DFT results

[DFT-r2SCAN] copper (space group #225), Al_Cu + O_i defect complex, 108-site supercell, 1.77 Å apart, sharing no host neighbours, O beside 5 Cu: d_min(O-Cu) = 2.00 Å
[HSE06-D3(BJ)//r2SCAN+rVV10] NiCl2(10-14) slab, reaction Ni* + en(g) → Ni(en)* (en = ethylenediamine) at a top Ni atom (originally bonded to 5 Cl), 1.44 nm² cell (remark: not checked against measurements): reaction energy of the ligand's uptake = -2.07 eV
[HSE06 on r2SCAN geometries] non-crystalline In-Zn oxide of metal composition In:Zn = 1:1, In atom (bonded to 5 O; to 6 O without the defect; 2.41 Å from the defect) at an O vacancy (charge +2; the missing O was bonded to 3 In and 2 Zn; nearest metals In at 2.0 Å, In at 2.4 Å, Zn at 2.5 Å, Zn at 2.7 Å and In at 2.7 Å) (remark: such values missed their lab check, which had only other elements; a learned potential made the glass): QCC C_Q for In-115 = -310 MHz
[DFT-HSE06] an O vacancy near the interface of HfO2/SiO2 on Si0.75Ge0.25(001) strained to Si, 0.3 Å into the Si0.75Ge0.25 from interface 1, the upper (001) face of Si0.75Ge0.25 against SiO2, total charge 0, reaction: Si-Si + NH3 → Si-NH2 + H-Si (remark: one path at one site in one model; not checked against measurements): Ea,fwd = 3.82 eV, reverse reaction barrier = 1.36 eV, energy difference between final and initial states, E_f − Ei = 2.46 eV